First-principles data

- VBa2Si2O7Te (space group No. 32): r2SCAN+U formation energy per atom -2.83 eV atom⁻¹
- RbMn2AlO6 (space group P2/m): r2SCAN+rVV10 formation energy per atom -2.43 eV atom⁻¹
- S8O (space group No. 2): r2SCAN+D4 formation energy per atom -0.10 eV atom⁻¹
- Be3Co (space group No. 59): r2SCAN formation energy per atom -0.21 eV atom⁻¹
- RuMnF6 (space group No. 148): r2SCAN formation energy per atom -2.37 eV atom⁻¹
- HfMnF6 (space group No. 148): r2SCAN+U formation energy per atom -3.67 eV atom⁻¹
- NaAl(PO4)F (space group C2/c): r2SCAN formation energy per atom -2.94 eV atom⁻¹
- EuMg2Pd (space group Cmcm): PBE formation energy per atom -0.50 eV atom⁻¹
- Mo3Ni2K8O16 (space group No. 1): r2SCAN+U formation energy per atom -1.89 eV atom⁻¹
- FeCo2CuS4 (space group No. 5): r2SCANh formation energy per atom -0.65 eV atom⁻¹
- KTlF4 (space group I41/a): r2SCAN formation energy per atom -2.36 eV atom⁻¹
- wadsleyite-type Mn2GeO4: r2SCAN+U formation energy per atom -2.01 eV atom⁻¹